trigonal As3 Ga1 In2 (space group P3m1); DFT-r2SCAN; B0 61 GPa
orthorhombic Ag1 Ba1 O2 (space group Pnma); DFT-r2SCAN; ΔEf -1.6 eV per atom